DFT results

ScVWO7 in P21/c was studied in r2SCAN, where its formation energy equals -2.78 eV atom⁻¹.

Lu3B5O12 in Pmna was studied in r2SCAN, where its formation energy equals -3.13 eV atom⁻¹.

Within r2SCAN, NbTc2Sb in Fm-3m is found to have a formation energy of -0.26 eV atom⁻¹.

Within r2SCAN, Y2TiAl in P4/nmm is found to have a formation energy of -0.16 eV atom⁻¹.

YMn2Co2Ga2Ge2 in I4mm was studied in r2SCAN, where its formation energy equals -0.37 eV atom⁻¹.

Within r2SCAN+D4, As2TeSe2 in R-3m is found to have a formation energy of 0.04 eV atom⁻¹.

Within r2SCAN, Ni9Ge in P4/mmm is found to have a formation energy of -0.09 eV atom⁻¹.

Within r2SCAN, Sc3Ge2 in Pmma is found to have a formation energy of -0.85 eV atom⁻¹.

Within r2SCAN, GaB in P-3 is found to have a formation energy of 0.31 eV atom⁻¹.

Within r2SCAN+U, Mn7SiO16 in Immm is found to have a formation energy of -1.97 eV atom⁻¹.

Cu2HfO4 in P-1 was studied in r2SCAN, where its formation energy equals -2.00 eV atom⁻¹.

Within r2SCAN, antifluorite Mg2C is found to have a formation energy of 0.16 eV atom⁻¹.